First-principles data

When the (001) surface of KLiAl2Si2 (space group P4/nmm) is calculated with RPBE (remark: relaxed again to a c axis 22% longer than its try's), the energy of hydrogen adsorption with the revised Perdew–Burke–Ernzerhof (RPBE) functional is 0.48 eV, the OH adsorption energy (RPBE) is -0.46 eV and the H adsorption energy minus OH adsorption energy (RPBE) is 0.94 eV.
We ran RPBE on the (0001) facet of hexagonal Ni$_3$In$_2$Sb (nickel indium antimonide) (space group P6/mmm) (slab: large) and found that its energy of hydrogen adsorption with the revised Perdew–Burke–Ernzerhof (RPBE) functional is -0.48 eV, its energy of chlorine adsorption with the revised Perdew–Burke–Ernzerhof (RPBE) functional is -0.60 eV and its RPBE adsorption energy of H relative to that of Cl is 0.12 eV.
We ran RPBE on the monoclinic Co$_2$GeAs$_5$(010) surface (space group C2/m) (slab: large) and found that its energy of hydrogen adsorption with the revised Perdew–Burke–Ernzerhof (RPBE) functional is -0.06 eV, its energy of sulfur adsorption with the revised Perdew–Burke–Ernzerhof (RPBE) functional is -0.14 eV and its RPBE adsorption energy of H relative to that of S is 0.08 eV.
When the cubic palladium diselenide(100) surface (space group Pa$\bar{3}$) (slab: large) is calculated with RPBE, the energy of hydrogen adsorption with the revised Perdew–Burke–Ernzerhof (RPBE) functional is 0.46 eV, the CO adsorption energy (RPBE) is -0.01 eV and the H adsorption energy minus CO adsorption energy (RPBE) is 0.47 eV.
We ran RPBE on the (100) surface of IrTe2 (space group Pa-3) (slab: large) and found that its energy of hydrogen adsorption with the revised Perdew–Burke–Ernzerhof (RPBE) functional is -0.48 eV, its OOH adsorption energy (RPBE) is 3.74 eV and its H adsorption energy minus OOH adsorption energy (RPBE) is -4.23 eV.
We ran RPBE on the (101) facet of tetragonal Fe$_5$GaAl$_2$ intermetallic (space group I4/mmm) and found that its energy of hydrogen adsorption with the revised Perdew–Burke–Ernzerhof (RPBE) functional is -0.57 eV, its CO adsorption energy (RPBE) is -1.66 eV and its H adsorption energy minus CO adsorption energy (RPBE) is 1.09 eV.
When the cubic manganese metal(110) surface (space group I$\bar{4}$3m) is calculated with RPBE (remark: relaxed again to an a axis 7% shorter than its try's), the energy of hydrogen adsorption with the revised Perdew–Burke–Ernzerhof (RPBE) functional is -0.69 eV, the energy of nitrogen adsorption with the revised Perdew–Burke–Ernzerhof (RPBE) functional is -1.51 eV and the RPBE adsorption energy of H relative to that of N is 0.83 eV.
When the (001) surface of SrCa2Ni3 (space group C2/m) (slab: large) is calculated with RPBE, the energy of hydrogen adsorption with the revised Perdew–Burke–Ernzerhof (RPBE) functional is -0.48 eV, the CO adsorption energy (RPBE) is -0.40 eV and the H adsorption energy minus CO adsorption energy (RPBE) is -0.08 eV.
We ran RPBE on the trigonal InRh$_{12}$Sb$_{10}$Se$_{13}$(10$\bar{1}$1) surface (space group P3) and found that its energy of hydrogen adsorption with the revised Perdew–Burke–Ernzerhof (RPBE) functional is -0.12 eV.
When the rhombohedral Hf$_{35}$TlSn$_3$GeC$_{28}$Sb$_{10}$(0001) surface (space group R3) (slab: large) is calculated with RPBE (remark: relaxed again to a c axis 8% longer than its try's), the energy of hydrogen adsorption with the revised Perdew–Burke–Ernzerhof (RPBE) functional is -0.08 eV, the OH adsorption energy (RPBE) is 0.15 eV and the H adsorption energy minus OH adsorption energy (RPBE) is -0.23 eV.
We ran RPBE on the triclinic Ba$_{20}$OTe$_{19}$(001) surface (space group P$\bar{1}$) and found that its energy of hydrogen adsorption with the revised Perdew–Burke–Ernzerhof (RPBE) functional is 0.34 eV.
We ran RPBE on the (111) facet of tetragonal PdCu$_2$Zn intermetallic (space group P4/mmm) (slab: large) and found that its energy of hydrogen adsorption with the revised Perdew–Burke–Ernzerhof (RPBE) functional is -0.24 eV.
We ran RPBE on the (111) surface of half-Heusler HfIrAs (space group F-43m) and found that its energy of hydrogen adsorption with the revised Perdew–Burke–Ernzerhof (RPBE) functional is -0.51 eV, its NH$_2$ adsorption energy (RPBE) is -0.98 eV and its H adsorption energy minus NH$_2$ adsorption energy (RPBE) is 0.47 eV.
When the hexagonal yttria(0001) surface (space group P$\bar{3}$m1) is calculated with RPBE, the energy of hydrogen adsorption with the revised Perdew–Burke–Ernzerhof (RPBE) functional is 1.78 eV.
When the tetragonal Hf$_2$SiAs$_3$(001) surface (space group P$\bar{4}$m2) (slab: large) is calculated with RPBE, the energy of hydrogen adsorption with the revised Perdew–Burke–Ernzerhof (RPBE) functional is -0.30 eV, the energy of sulfur adsorption with the revised Perdew–Burke–Ernzerhof (RPBE) functional is -0.23 eV and the RPBE adsorption energy of H relative to that of S is -0.07 eV.
When the (110) facet of tetragonal TiVSb$_4$ (titanium vanadium antimonide) (space group P4/mcc) (slab: large) is calculated with RPBE, the energy of hydrogen adsorption with the revised Perdew–Burke–Ernzerhof (RPBE) functional is -0.44 eV, the energy of nitrogen adsorption with the revised Perdew–Burke–Ernzerhof (RPBE) functional is -0.78 eV and the RPBE adsorption energy of H relative to that of N is 0.34 eV.